DFT results

compound; symmetry; theory; remark; excess enthalpy over a mechanical mixture of P-3m1 Cs2LiInCl6 and P-3m1 K2LiInCl6 [meV per atom]
CsKLiInCl6; P3m1, #156; DFT-PBEsol; doubtful: the cell and its end members may not have kept one structure; 1.170